DFT results

Crystal & Symmetry & System & Functional & Remark & Result & measured \\
\hline
InGaAlTe$_4$ & P$\bar{4}$ & P-4 order with 67% unlike pairs & vdW-DF2 & - & density of states within about 0.4 eV of the Fermi level 0.318 states/eV per atom & - \\
Co$_5$NiTe$_8$ & F$\bar{4}$3m & - & DFT (PBEsol) & - & energy of formation -0.2 eV/atom & - \\
Pd$_2$B & P6$_3$/mmc & - & hybrid DFT (HSE06) & - & calculated band gap 0.0 eV & - \\
21R-SiC & - & - & DFT (PBEsol) & - & lattice constant a 3.081 Å; lattice constant c 52.89 Å; density 3.216 g/cm³; mean distance to the nearest neighbour 1.886 Å; shortest distance from Si to its first shell of neighbours 1.885 Å; longest distance from Si to its first shell of neighbours 1.894 Å & a = 3.08, c = 52.89 Å (21R); SiC (phase not stated): density = 3200 kg/m³ (filament) \\
BaLaMn2S5 & P4/mmm & +1.5% biaxial strain in the (001) plane & DFT (LDA) & doubtful & energy relative to the unstrained cell 5.126 meV/atom & - \\
InSbS$_2$ & R3m & - & r2SCAN+rVV10 & - & energy of formation -0.3 eV/atom & - \\
Al$_7$P$_3$As$_3$Sb & Imm2 & - & PET-OMAD-S (machine-learned potential) & - & elastic Debye temperature 387.1 K & - \\
In$_2$SbAl$_2$P$_5$ & I$\bar{4}$m2 & - & hybrid DFT (HSE06) & doubtful: it includes the strain energy of another functional's geometry & energy of formation -0.2 eV/atom & - \\
Ru$_2$CoNiAl$_4$ & P4mm & - & vdW-DF3-opt1 & - & density of states within about 0.2 eV of the Fermi level 0.598 states/eV per atom & - \\
Ti$_2$VPt & Ama2 & - & DFT (r2SCAN) & - & energy of formation -0.6 eV/atom & - \\
PtCu5Al4 & P3m1 & - & EAM (force field) & - & elastic constant C44 22.25 GPa; Poisson's ratio (Hill average) 0.367; longitudinal speed of sound in a polycrystal 4.079 km/s; transverse speed of sound in a polycrystal 1.867 km/s; elastic Debye temperature 260.1 K & - \\
Be$_2$SnGePAs$_3$ & P1 & - & PET-OMAD-S (machine-learned potential) & - & volume 20 Å³/atom & - \\
CrIr$_3$Ru$_2$ & Amm2 & -1% uniaxial strain along [010] & DFT (r2SCAN) & - & lattice constant a 4.287 Å; lattice constant b 2.678 Å; lattice constant c 14.09 Å; density 17.06 g/cm³; mean distance to the nearest neighbour 2.632 Å; shortest distance from Ru to its first shell of neighbours 2.614 Å & - \\
C6H9N3O2 & P21 & - & SevenNet-0+D3(BJ) (machine-learned potential) & - & energy of formation -0.4 eV/atom & - \\
WMoRuNi & Pmm2 & +1.6% uniaxial strain along [010], other dimensions held & DFT (r2SCAN) & - & density of states within about 0.2 eV of the Fermi level 0.947 states/eV per atom; mean Fermi velocity 3.538 10⁵ m/s; energy relative to the unstrained cell 5.064 meV/atom; uniaxial stress, positive in tension 7.422 GPa & - \\
alpha-BaCu$_2$Se$_2$ & - & +2.4% biaxial strain in the (001) plane & MACE-MPA-0 (machine-learned potential) & - & energy relative to the unstrained cell 6.508 meV/atom; mean in-plane stress, positive in tension 1.838 GPa & - \\